{"formula": "paraelectric LiNbO3", "sg": "R-3c", "xc": "LDA", "theoretical lowest direct band-gap energy E_dir [eV]": 2.589, "experimental value": "LiNbO3 (R3c): smallest direct gap = 4.0 eV (single crystal, 298 K, direct transition)"}
{"formula": "NiAs-type TiS", "xc": "PW91", "remark": "doubtful: it includes the strain energy of another functional's geometry", "E_f [eV atom⁻¹]": -1.47, "experimental value": "formation enthalpy = -271.96 kJ/mol (NiAs type, 298 K)"}
{"formula": "LuAg2In", "sg": "Fm-3m", "xc": "GGA-PBE", "electronic DOS in a window of about ±0.2 eV centered on the Fermi energy [states/eV per atom]": 0.358, "avg. Fermi velocity vF [10⁵ m/s]": 7.696}
{"formula": "NaMn3Fe2O8", "sg": "#160", "case": "at 3 gigapascals", "xc": "GGA-PBE", "electronic DOS in a window of about ±0.4 eV centered on the Fermi energy [states/eV per atom]": 0.530, "spin polarization near EF [%]": -93.97, "largest local spin magnetic moment μ_spin [μB]": 3.522}